Simulation summary

According to r²SCAN ΔSCF on r²SCAN+rVV10 geometries, a surface Rh atom (bonded to 9 Rh, and to Si of the adsorbate; 0.1 Å above the adsorbate-free surface's top heavy atom; one of 3 alike) beside the adsorbed product of the step SiMe3* → SiMe2* + Me* (earlier: SiMe3(NMe2) dissociates at its bond to NMe2) on bare Rh(111) (coverage 1.01 per nm²) (remark: its lab check passed, but had no case like this; the product may have lower forms) has an E_B(Rh 3d5/2) (E_F = 0, calibrated to one experimental line) of 306.96 eV, an E_B(Rh 3d5/2) − E_B(substrate Rh 3d5/2) of -0.26 eV, a Rh 3d5/2 BE shift from the substrate line (initial-state part only) of -0.48 eV and a final-state (screening) contribution to the Rh 3d5/2 binding energy shift from the substrate line of 0.22 eV.